crystal; symmetry; system; theory; result
hexagonal CSi₅; P-6m2; +1% biaxial strain in the (0001) plane; r2SCAN; "N(E) within ~0.4 eV of EF 0.096 states/eV per atom; elastic strain energy 2.401 meV/atom; average of the two in-plane principal stresses (tension taken as positive) 2.329 GPa"
cubic Ag₃CdNiSe₄; P-43m; no spin; PBEsol; N(E) within ~0.4 eV of EF 0.768 states/eV per atom